First-principles data

When a free-standing (001) film of 6 cation layers cut from monoclinic (P21/c) Hf0.5Zr0.5O2 (Hf and Zr in alternate planes, with 1 × (O added as a peroxide) on each face per 27 Å² cell) is calculated with r2SCAN+rVV10 (remark: not checked against measurements), the γ_surf (mean of both faces, relative to the crystal and free O2 at 0 K) is 1.91 J/m², the energy above the monoclinic bulk (space group P21/c), with O₂ referenced to the free molecule at 0 K is 529.5 meV per cation, the ΔE_bulk of the parent phase relative to the m-phase (P21/c) is 0.4 meV per cation, the energy of the peroxide-bearing film minus that of the bare film and the O₂ consumed, per added O is -0.021 eV, the magnitude of the vacuum-level offset between the two faces is 0.33 eV and the IP − IP_bare (each from the bulk valence band edge and averaged over both faces) is 0.03 eV.
When an unsupported (101) nanosheet comprising 6 cationic layers of orthorhombic Pca21-HfO₂ (polar direction c, 36 Å² surface cell with 1 H⁺ attached to the negative face and 1 OH⁻ to the positive face) is calculated with LDA on r2SCAN+rVV10 geometries (remark: not checked against measurements), the γ_surf (mean of both faces, relative to the crystal and free H2O at 0 K) is 1.41 J/m², the energy above the monoclinic bulk (space group P21/c), with H₂O referenced to the free molecule at 0 K is 584.0 meV per cation, the ΔE_bulk of the parent phase relative to the m-phase (P21/c) is 48.6 meV per cation and the reaction energy relative to the bare film per pair of charges added to the surfaces, with uptake of H₂O (negative if favorable) is -3.542 eV.
When a free-standing (101) film of 8 cation layers cut from polar orthorhombic (Pca21) ZrO2 (polar axis c, at -3% biaxial strain, with 1 × (OH⁻ added on the positive face and H⁺ added on the negative face) per 35 Å² cell) is calculated with HSE06 on r2SCAN+rVV10 geometries (remark: not checked against measurements), the γ_surf (mean of both faces, relative to the equally strained crystal and free H2O at 0 K) is 1.04 J/m², the energy relative to the bulk monoclinic (P21/c) phase without strain and free H2O at 0 K is 418.5 meV per cation and the excess energy of the equally strained parent bulk over the zero-strain bulk monoclinic polymorph (P21/c) is 134.9 meV per cation.